Calculated properties

GaN (gallium(III) nitride), nitrogen vacancy defect neighboring an arsenic atom occupying a nitrogen lattice site, q = +3 by r2SCAN (remark: such values missed their lab check, which had only other elements) => Ga 2p initial-state CLS (binding-energy scale, perfect-crystal reference) of one atom at a distance of 1.7 Å from the defect centre 2.14 eV, Ga 2p initial-state CLS (binding-energy scale, perfect-crystal reference) of one atom at a distance of 2.5 Å from the defect centre 1.36 eV, initial-state chemical shift of the Ga 2p binding energy with respect to the defect-free host, averaged over 2 atoms located 2.8 Å from the center of the defect 2.03 eV, initial-state chemical shift of the Ga 2p binding energy with respect to the defect-free host, averaged over 2 atoms located 3.4 Å from the center of the defect 1.06 eV, Ga 2p initial-state CLS (binding-energy scale, perfect-crystal reference) of one atom at a distance of 3.7 Å from the defect centre 1.97 eV